First-principles data

Compound, Case, Method, QTAIM atomic charge of Al in the ground state [e], Change in Al Bader charge relative to the perfect crystal [e]
sapphire (Al2O3), "As_Al center, charge +2, atom: Al with 6 O at 1.81 to 2.06 Å, 2.7 Å from the defect", r²SCAN, 2.50, -0.01